α-NbPd3, Cd-on-Nb substitution, 1 in 9
functional: r2SCAN-L
remark: doubtful: it includes the strain energy of another functional's geometry
substitution energy: 0.30 eV

Ga2TeSe, neutral Ga-on-Te antisite in a sheet, 32-atom cell
functional: r2SCAN+D3(BJ)
net spin moment of the cell: 1 μB
largest spin moment on one atom: 0.130 μB

Hf2RuRh (P4/mmm), (110)-oriented surface, 6.8 Å film
functional: BLYP
density of states within about 0.2 eV of the Fermi level: 0.639 states/eV per atom

2H delafossite CuAlO2, P-on-O substitution, 1 in 16
functional: GGA-PBEsol
substitution energy: 7.58 eV

Pd4As (P-421c), (001)-oriented surface, 11.3 Å film
functional: GGA-PBEsol
surface energy: 1.70 J/m²

LaPdCd (P31m), neutral Cd-on-La antisite, 27-atom cell
functional: GGA-PBEsol
density of states within about 0.4 eV of the Fermi level: 0.665 states/eV per atom

V3Ru5 (Pbam)
functional: r²SCAN
density of states within about 0.4 eV of the Fermi level: 0.521 states/eV per atom

Co2AuCu3Sn6 (P312), Fe-on-Co substitution (next to 2 Cu and 6 Sn), 1 in 6
functional: MS0
remark: doubtful: it includes the strain energy of another functional's geometry
substitution energy: 0.34 eV